Simulation summary

We ran HSE06 on r²SCAN+rVV10 geometries on P42/nmc-phase Hf0.25Zr0.75O2 whose cation sites are 6.25% Ca and whose O sites are 3.12% vacant, the vacancies compensating the dopant (stress-free, one quasi-random Zr23Hf7Ca2O62 cell) (remark: not checked against measurements; the tetragonal cell is distorted, and is tetragonal only on average) and found that its HOMO energy relative to the polar Pca2_1 phase, anion-aligned is -0.05 eV and its lowest unoccupied level relative to that of the polar Pca21 phase, aligned at the anions is 0.47 eV. We ran HSE06 on r²SCAN+rVV10 geometries on tetragonal (P42/nmc) Hf0.25Zr0.75O2 with Ba on 6.25% of the cation sites and compensating vacancies on 3.12% of the O sites (stress-free, one quasi-random Zr23Hf7Ba2O62 cell) (remark: not checked against measurements; the tetragonal cell is distorted, and is tetragonal only on average) and found that its HOMO energy relative to the polar Pca2_1 phase, anion-aligned is -0.10 eV and its lowest unoccupied level relative to that of the polar Pca21 phase, aligned at the anions is 0.25 eV. We ran HSE06 on r²SCAN+rVV10 geometries on Hf0.5Zr0.5O2:La,Gd (antipolar Pbca, La = 6.25% of cations, Gd = 6.25% of cations, compensating V_O = 3.12% of O sites) (stress-free, one quasi-random Hf14Zr14La2Gd2O62 cell) (remark: not checked against measurements; 4f levels left out) and found that its HOMO energy relative to the polar Pca2_1 phase, anion-aligned is -0.03 eV and its lowest unoccupied level relative to that of the polar Pca21 phase, aligned at the anions is -0.09 eV. We ran HSE06 on r²SCAN+rVV10 geometries on tetragonal Hf0.5Zr0.5O2:S (P42/nmc), 1.56% anion-site substitution (stress-free, one quasi-random Hf16Zr16O63S cell) (remark: not checked against measurements) and found that its HOMO energy relative to the polar Pca2_1 phase, anion-aligned is -0.23 eV and its lowest unoccupied level relative to that of the polar Pca21 phase, aligned at the anions is 0.13 eV. When Si:Hf0.25Zr0.75O2 in the antipolar Pbca phase, 6.25 cation% Si (stress-free, one quasi-random Zr23Hf7Si2O64 cell) is calculated with HSE06 on r²SCAN+rVV10 geometries (remark: not checked against measurements; a more distorted form of the stress-free polar phase is lower), the HOMO energy relative to the polar Pca2_1 phase, anion-aligned is 0.12 eV and the lowest unoccupied level relative to that of the polar Pca21 phase, aligned at the anions is -0.26 eV. We ran HSE06 on r²SCAN+rVV10 geometries on P42/nmc-phase Hf0.75Zr0.25O2 whose cation sites are 3.12% Ca and whose O sites are 1.56% vacant, the vacancies compensating the dopant (stress-free, one quasi-random Hf23Zr8CaO63 cell) (remark: not checked against measurements) and found that its HOMO energy relative to the polar Pca2_1 phase, anion-aligned is -0.06 eV and its lowest unoccupied level relative to that of the polar Pca21 phase, aligned at the anions is 0.72 eV. We ran HSE06 on r²SCAN+rVV10 geometries on La/V co-substituted HfO2 (monoclinic, P21/c) with cation fractions of 3.12% and 3.12%, respectively (stress-free, one quasi-random Hf30LaVO64 cell) (remark: not checked against measurements) and found that its HOMO energy relative to the polar Pca2_1 phase, anion-aligned is -0.06 eV and its lowest unoccupied level relative to that of the polar Pca21 phase, aligned at the anions is -0.19 eV. When non-polar orthorhombic (Pbcn) HfO2 with Y on 9.38% of the cation sites and V on 9.38% of the cation sites (stress-free, one quasi-random Hf26Y3V3O64 cell) is calculated with HSE06 on r²SCAN+rVV10 geometries (remark: not checked against measurements), the HOMO energy relative to the polar Pca2_1 phase, anion-aligned is -0.20 eV and the lowest unoccupied level relative to that of the polar Pca21 phase, aligned at the anions is 0.07 eV. When O-deficient, Cr-doped monoclinic HfO2 (P21/c), 12.5% of cation sites holding Cr and 3.12% of O sites empty for charge neutrality (stress-free, one quasi-random Hf28Cr4O62 cell) is calculated with HSE06 on r²SCAN+rVV10 geometries (remark: not checked against measurements), the HOMO energy relative to the polar Pca2_1 phase, anion-aligned is -0.13 eV and the lowest unoccupied level relative to that of the polar Pca21 phase, aligned at the anions is -0.62 eV. When Ba/Ta co-substituted ZrO2 (monoclinic, P21/c) with cation fractions of 3.12% and 6.25%, respectively (stress-free, one quasi-random Zr29Ta2BaO64 cell) is calculated with HSE06 on r²SCAN+rVV10 geometries (remark: not checked against measurements), the HOMO energy relative to the polar Pca2_1 phase, anion-aligned is 0.04 eV and the lowest unoccupied level relative to that of the polar Pca21 phase, aligned at the anions is -0.07 eV. We ran HSE06 on r²SCAN+rVV10 geometries on tetragonal P42/nmc Hf0.5Zr0.5O2 with Sr and Ta substituting 3.12% and 6.25% of the cations, respectively (stress-free, one quasi-random Zr15Hf14Ta2SrO64 cell) (remark: not checked against measurements; the tetragonal cell is distorted, and is tetragonal only on average) and found that its HOMO energy relative to the polar Pca2_1 phase, anion-aligned is -0.08 eV and its lowest unoccupied level relative to that of the polar Pca21 phase, aligned at the anions is -0.02 eV. When O-deficient, Eu-doped monoclinic ZrO2 (P21/c), 12.5% of cation sites holding Eu and 3.12% of O sites empty for charge neutrality (stress-free, one quasi-random Zr28Eu4O62 cell) is calculated with HSE06 on r²SCAN+rVV10 geometries (remark: not checked against measurements; a more distorted form of the stress-free polar phase is lower; 4f levels left out), the HOMO energy relative to the polar Pca2_1 phase, anion-aligned is -0.05 eV and the lowest unoccupied level relative to that of the polar Pca21 phase, aligned at the anions is 0.02 eV. We ran HSE06 on r²SCAN+rVV10 geometries on ZrO2, antipolar o-phase (Pbca), Sr on 3.12% of cation sites, 1.56% of O sites vacant for charge compensation and another 3.12% of O sites vacant without compensation (stress-free, one quasi-random Zr31SrO61 cell) (remark: not checked against measurements) and found that its HOMO energy relative to the polar Pca2_1 phase, anion-aligned is 0.38 eV and its lowest unoccupied level relative to that of the polar Pca21 phase, aligned at the anions is 0.13 eV. When tetragonal P42/nmc ZrO2 with Sc and V substituting 9.38% and 9.38% of the cations, respectively (stress-free, one quasi-random Zr26Sc3V3O64 cell) is calculated with HSE06 on r²SCAN+rVV10 geometries (remark: not checked against measurements), the HOMO energy relative to the polar Pca2_1 phase, anion-aligned is -0.05 eV and the lowest unoccupied level relative to that of the polar Pca21 phase, aligned at the anions is 0.47 eV. We ran HSE06 on r²SCAN+rVV10 geometries on (Y, W):HfO2, antipolar orthorhombic Pbca, Y/(all cations) = 12.5%, W/(all cations) = 6.25% (stress-free, one quasi-random Hf26Y4W2O64 cell) (remark: not checked against measurements) and found that its HOMO energy relative to the polar Pca2_1 phase, anion-aligned is -0.07 eV and its lowest unoccupied level relative to that of the polar Pca21 phase, aligned at the anions is -0.06 eV. When the nonpolar Pbcn phase of HfO2 with 3.12% cation-site Sc and 1.56% anion-site H substitution (stress-free, one quasi-random Hf31ScO63H cell) is calculated with HSE06 on r²SCAN+rVV10 geometries (remark: not checked against measurements), the HOMO energy relative to the polar Pca2_1 phase, anion-aligned is -0.35 eV and the lowest unoccupied level relative to that of the polar Pca21 phase, aligned at the anions is 0.08 eV. When antipolar orthorhombic (Pbca) HfO2 with Si on 3.12% of the cation sites and Ti on 3.12% of the cation sites (stress-free, one quasi-random Hf30SiTiO64 cell) is calculated with HSE06 on r²SCAN+rVV10 geometries (remark: not checked against measurements), the HOMO energy relative to the polar Pca2_1 phase, anion-aligned is 0.07 eV and the lowest unoccupied level relative to that of the polar Pca21 phase, aligned at the anions is 0.05 eV. When tetragonal (P42/nmc) ZrO2 with S on 6.25% of the anion sites (stress-free, Zr32O60S4 cell) is calculated with HSE06 on r²SCAN+rVV10 geometries (remark: not checked against measurements; the tetragonal cell is distorted, and is tetragonal only on average), the HOMO energy relative to the polar Pca2_1 phase, anion-aligned is -0.48 eV and the lowest unoccupied level relative to that of the polar Pca21 phase, aligned at the anions is 0.01 eV. When (Al, V):HfO2, antipolar orthorhombic Pbca, Al/(all cations) = 9.38%, V/(all cations) = 9.38% (stress-free, one quasi-random Hf26Al3V3O64 cell) is calculated with HSE06 on r²SCAN+rVV10 geometries (remark: not checked against measurements), the HOMO energy relative to the polar Pca2_1 phase, anion-aligned is 0.13 eV and the lowest unoccupied level relative to that of the polar Pca21 phase, aligned at the anions is 0.08 eV. We ran HSE06 on r²SCAN+rVV10 geometries on tetragonal P42/nmc ZrO2 with Sc and W substituting 12.5% and 6.25% of the cations, respectively (stress-free, one quasi-random Zr26Sc4W2O64 cell) (remark: not checked against measurements) and found that its HOMO energy relative to the polar Pca2_1 phase, anion-aligned is -0.19 eV and its lowest unoccupied level relative to that of the polar Pca21 phase, aligned at the anions is 0.45 eV.